Simulation summary

We ran DFT-PBEsol on KNa3C4N4 (Fmm2) (remark: doubtful: the cell and its end members may not have kept one structure) and found that its energy relative to the composition-weighted average of NaCN and KCN in their Pmmn forms is 7.423 meV per atom.
We ran DFT-PBEsol on NaKC2N2 (C2/c) (remark: doubtful: the cell and its end members may not have kept one structure) and found that its energy relative to the composition-weighted average of NaCN and KCN in their Pmmn forms is -3.593 meV per atom.